DFT results

According to r2SCAN ΔSCF on r2SCAN+rVV10 geometries, a surface Ga atom (bonded to 3 As, and to O of the adsorbate; 0.2 Å below the adsorbate-free surface's top heavy atom) beside the adsorbed product of the step H2O → OH* + H* (H2O dissociates at a bond to H) on bare GaAs (110) substrate (surface coverage 0.74 nm⁻²) (remark: its lab check passed, but had no case like this; its calibration, in a metal, may not carry over; the product may have lower forms) has an EB(Ga 2p3/2) (adsorbate-free surface E_vac = 0, calibrated to one experimental line) of 1121.60 eV.
At the PBEsol ΔSCF on r2SCAN+rVV10 geometries level, a surface Ga atom (bonded to 3 O, and to O of the adsorbate; 0.2 Å below the adsorbate-free surface's top heavy atom) beside intact adsorbed MoO2Cl2 on clean β-Ga2O3(010) surface (surface coverage 0.73 nm⁻²) (remark: its lab check passed, but had no case like this; the surface is metastable, as it has a lower form; its calibration, in a metal, may not carry over; at best metastable, as a reacted form is lower) shows an EB(Ga 2p3/2) (adsorbate-free surface E_vac = 0, calibrated to one experimental line) of 1122.58 eV.
According to PBEsol ΔSCF on r2SCAN+rVV10 geometries, a surface Ga atom (bonded to 3 N, and to Cl of the adsorbate; 0.1 Å below the adsorbate-free surface's top heavy atom) beside reacted AlMe2Cl (split into CH3AlCl (on Ga and N) and CH3 (on Ga)) on bare GaN (10-10) substrate (surface coverage 1.01 nm⁻²) (remark: its lab check passed, but had no case like this; its calibration, in a metal, may not carry over; other products may be lower) has an EB(Ga 2p3/2) (adsorbate-free surface E_vac = 0, calibrated to one experimental line) of 1121.96 eV.